When hexagonal ordered In0.5Ga0.5Te (P-6m2, no. 187) (+1.6% biaxial strain in the (0001) plane) is calculated with r2SCANh, the calculated direct gap E_g,dir is 0.828 eV.
When trigonal Pb2ZnS3 (P-3m1, no. 164) is calculated with DFT-LDA, the calculated energy band gap is 0.00 eV.
We ran PBE+D3(BJ) on rhombohedral Mg2CaHgO4 (R3m, no. 160) (at 5 GPa) and found that its a is 3.152 Å, its cell parameter along the c axis is 31.55 Å, its ρ_calc is 6.481 g/cm^3, its mean NN distance is 2.203 Å, its min. O–1NN distance is 2.107 Å and its maximum distance from O to its first-shell neighbors is 2.405 Å.
We ran PBE+D3(BJ) on BiSbSe2Te (C2/m) (-1% uniaxial strain along [001]) and found that its maximum distance from Te to its first-shell neighbors is 3.190 Å and its ⟨ε_⊥⟩ is 0.352 %.